| Formula | Space group | System | Functional | Result |
|---|---|---|---|---|
| C4H6Cl10Si4 | P-1 | at a pressure of 8 GPa | rVV10 | lowest Γ-point phonon frequency excluding acoustic modes (imaginary reported as negative) 89.73 cm-1 |
| K2SnSeTe | P21/m | +0.75% uniaxial strain along [010] | PET-OMAD-S (machine-learned potential) | atomic volume 38.5 Å3/atom |
| Ba2ScAgO4 | P4/mmm | - | hybrid DFT (HSE06) | C33 185.3 GPa; C44 15.82 GPa; ν (Hill average) 0.322; longitudinal sound velocity vl (polycrystalline) 4.906 km s⁻¹; speed of sound (shear waves, polycrystal) 2.513 km s⁻¹; Debye temperature ΘD from the average sound velocity 320.3 K |
| ScIn3AlN5 | R3m | - | HISS | calculated smallest direct gap 2.207 eV; harmonic mean of the directional hole effective masses 0.617 mₑ |